Calculated properties

According to N12, the CaLa$_{2}$Ni$_{2}$(100) surface in Cmmm (6.2 Å thick film) has an electronic density of states near the Fermi level (within about 0.2 eV) of 1.162 states/eV per atom.
At the vdW-DF-cx level, the (100) surface of Hf2Ti4In3 in C2/m (13.8 Å film) shows an electronic density of states near the Fermi level (within about 0.2 eV) of 1.000 states/eV per atom.